DFT results

Calculations on an O atom (bonded to 2 In, 1 Ga and 1 Zn at 1.92 to 2.37 Å) in amorphous InGaZnO₄ cooled from the melt at 270 K/ps (defect-free, melt-quenched sample 8) with r2SCAN with semicore states (remark: such values missed their lab check; a learned potential made the glass; the sign means little, as η is near 1) yield a quadrupole coupling C_Q of ¹⁷O of -2.38 MHz.